First-principles data

With PBEsol, we obtain for a substitutional Fe impurity at the Cu site in Ru₃CuAl₆ (C2) (1 in every 4 substituted) a density of states within about 0.4 eV of the Fermi level of 0.344 states/eV per atom.
Calculations on Sc2VRh5B2 (P4/mbm) with rev-vdW-DF2+SOC yield a density of states within about 0.4 eV of the Fermi level of 0.589 states/eV per atom, a largest spin moment on one atom of 0.954 μB and a largest orbital moment on one atom, in size of 0.033 μB.
Calculations on Cr3Ir (Immm) with r2SCAN yield a density of states within about 0.4 eV of the Fermi level of 1.046 states/eV per atom.
With r2SCAN, we obtain for NbRuPt₂ (P4/mmm) a density of states within about 0.4 eV of the Fermi level of 0.558 states/eV per atom.
With GFN1-xTB (tight binding), we obtain for SnGe₆Si (R3) a density of states within about 0.4 eV of the Fermi level of 0.311 states/eV per atom.
Calculations on Ta2NbMoCo2 (Fmm2) with r2SCAN+rVV10 yield a density of states within about 0.4 eV of the Fermi level of 0.880 states/eV per atom.
With HSE06, we obtain for Zr₄IrGa (P4/mcc) a density of states within about 0.4 eV of the Fermi level of 0.957 states/eV per atom.
Calculations on FeCo2Ga (Fm-3m) with LDA yield a density of states within about 0.4 eV of the Fermi level of 0.753 states/eV per atom, a spin polarisation near the Fermi level of -37.40 % and a largest spin moment on one atom of 2.659 μB.
With r2SCAN, we obtain for a substitutional Sb impurity at the Pd site (site 2 of 2) in TiAl3-type Pd₃In (dopant: Sb, 6.67%) a density of states within about 0.4 eV of the Fermi level of 0.376 states/eV per atom.
With r2SCAN, we obtain for Sr substituting for Tm in TmH3 (P63/mmc) (1 in 6) (remark: doubtful) a density of states within about 0.4 eV of the Fermi level of 0.110 states/eV per atom.
Calculations on Ca₂Pd₄SnSi₃ (P4̄m2) with HSE12 yield a density of states within about 0.4 eV of the Fermi level of 0.344 states/eV per atom.
Calculations on Sc₆GeS₅ (C2/m) with TM yield a density of states within about 0.4 eV of the Fermi level of 0.443 states/eV per atom.
With PBEsol, we obtain for a neutral Cu vacancy (next to 6 Ca and 3 Mg) in CaMgCu (P31m) (27-site supercell) a density of states within about 0.4 eV of the Fermi level of 0.633 states/eV per atom.
With SG4, we obtain for Ta2MoZn2 (P4/mbm) a density of states within about 0.4 eV of the Fermi level of 0.633 states/eV per atom.
Calculations on Fe₄CoSb₄ (I4/m) with PBEsol yield a density of states within about 0.4 eV of the Fermi level of 1.042 states/eV per atom, a spin polarisation near the Fermi level of -31.79 % and a largest spin moment on one atom of 1.851 μB.
With r2SCAN+SOC, we obtain for a neutral La vacancy (site 1 of 4) in CaLa₉Y₂ (P4/mmm) (24-site supercell) a density of states within about 0.4 eV of the Fermi level of 1.493 states/eV per atom.
Calculations on HfW3N2 (P4mm) with HSE12 yield a density of states within about 0.4 eV of the Fermi level of 0.217 states/eV per atom, a shear modulus (Hill average) of 181.7 GPa, a Young's modulus (Hill average) of 461.2 GPa, an elastic constant C11 of 585.2 GPa, an elastic constant C12 of 239.9 GPa and an elastic constant C13 of 197.3 GPa.
With PBEsol, we obtain for SrMg6Zn4 (P-6m2) a density of states within about 0.4 eV of the Fermi level of 0.378 states/eV per atom.
With EV93, we obtain for a neutral Pt vacancy (site 5 of 5) in NbMoPt14 (P4/mmm) (32-atom cell) a density of states within about 0.4 eV of the Fermi level of 0.893 states/eV per atom.
Calculations on a substitutional Se impurity at the Te site in Ag₃SiTe₄ (I4̄2m) (1 in every 16 substituted) with PBEsol yield a density of states within about 0.4 eV of the Fermi level of 0.467 states/eV per atom.
Calculations on a neutral La interstitial in LaAuSi (P6₃/mmc) (24-site supercell) with r2SCAN yield a density of states within about 0.4 eV of the Fermi level of 0.447 states/eV per atom.
Calculations on a neutral Ta vacancy (site 2 of 2) in HfTaNbN₃ (P3m1) (48-site supercell) with rev-vdW-DF2 yield a density of states within about 0.4 eV of the Fermi level of 0.284 states/eV per atom.
Calculations on AgAu₈Cu₆ (R3̄) with BLYP yield a density of states within about 0.4 eV of the Fermi level of 0.298 states/eV per atom.
With PBEsol, we obtain for a substitutional Fe impurity at the Cr site (site 2 of 2) in Cr₃C₂ (Cmcm) (1 in every 18 substituted) a density of states within about 0.4 eV of the Fermi level of 0.784 states/eV per atom.
With rVV10, we obtain for a substitutional I impurity at the S site (site 3 of 7) in TaW₃S₇Te (P1) (1 in every 14 substituted) a density of states within about 0.4 eV of the Fermi level of 0.207 states/eV per atom.
With PBEsol, we obtain for a substitutional Cd impurity at the In site in Ce₂Pd₂In (P4/mbm) (1 in every 6 substituted) (remark: doubtful) a density of states within about 0.4 eV of the Fermi level of 3.533 states/eV per atom and a net spin moment of the cell of 3.497 μB.
Calculations on a substitutional Cr impurity at the Ge site in Hf₃Ge₂ (P4/mbm) (1 in every 12 substituted) with r2SCAN+rVV10 yield a density of states within about 0.4 eV of the Fermi level of 0.613 states/eV per atom.
With HSE06, we obtain for a neutral As-on-Au antisite in LaAuAs (P3m1) (27-site supercell) (remark: doubtful: a reported test of magnetic order or of stability may not show what is said of it) a density of states within about 0.4 eV of the Fermi level of 0.305 states/eV per atom.
With r2SCAN, we obtain for a substitutional As impurity at the Si site in Lu₅Si₃ (P6₃/mcm) (dopant: As, 8.33%) a density of states within about 0.4 eV of the Fermi level of 0.475 states/eV per atom.
With HSE06, we obtain for a neutral Ni vacancy (next to 6 Fe, 4 Ni and 2 Si) in Fe₅Ni₆Si (C2/m) (24-site supercell) a density of states within about 0.4 eV of the Fermi level of 0.335 states/eV per atom, a spin polarisation near the Fermi level of -34.10 %, a net spin moment of the cell of 37.19 μB and a largest spin moment on one atom of 3.286 μB.
With OFR2, we obtain for a neutral Ag vacancy (6-fold site) in LaAg5 (F-43m) (24-atom cell) a density of states within about 0.4 eV of the Fermi level of 0.506 states/eV per atom.
With HSEsol, we obtain for a neutral Cu-on-Au antisite in AuCuSn₃ (P1̄) (30-site supercell) a density of states within about 0.4 eV of the Fermi level of 0.368 states/eV per atom.